DFT results

With a dielectric-dependent hybrid with spin–orbit coupling, we obtain for a PbGe0.75Hf0.25O3/NaSbO3 heterostructure, coherently strained to (001)-oriented Ba0.5Sr0.5TiO3 (remark: this method failed a lab check: barrier for electrons) a CBO (NaSbO3 relative to PbGe0.75Hf0.25O3) of -1.45 eV.

Calculations on Pnnm CaCl2(100) on P63/mmc WSe2(0001) with r2SCAN+rVV10 yield a work per unit area to separate the interface into two free surfaces of 0.136 J m⁻², a shortest nearest-neighbor distance across the interface of 3.52 Å and an interfacial dipole energy of 0.216 eV.

With r2SCAN with HSE06 band edges, we obtain for La on amorphous Al2O3 (remark: a learned potential made the glass; doubtful) a p-type SBH of 4.90 eV.

With DFT (r2SCAN), we obtain for KLaO2 [P6_3/mmc] a shear modulus G of 34 GPa and a Young's modulus of elasticity of 87 GPa.

With HSE06 with r2SCAN's spin-orbit shift, we obtain for an In2Se3-oct/SnS2 van der Waals heterostructure a theoretical band gap of SnS2 of 2.46 eV and a theoretical band gap of In2Se3-oct of 1.50 eV.

Calculations on the cubic ZnSe (110)/cubic CdTe (110) interface with r2SCAN+rVV10 with HSE06 band edges yield a VBO (ZnSe relative to CdTe) of -0.474 eV and a CBO (ZnSe relative to CdTe) of 0.577 eV. In experiments on the interface of ZnSe with CdTe, the valence band offset is 0.2 eV (in size, (100) face, ZnSe on CdTe(100), photoemission) and the conduction band offset is 0.96 eV (in size, (100) face, ZnSe on CdTe(100), photoemission).

Calculations on LuB3 [Amm2] with DFT (r2SCAN) yield a heat of formation of -0.6 eV atom⁻¹.

Calculations on Fd-3m LaPt2(100) on F-43m CdS(100) with r2SCAN+rVV10 yield a shortest nearest-neighbor distance across the interface of 2.63 Å and an interfacial dipole energy of -1.41 eV.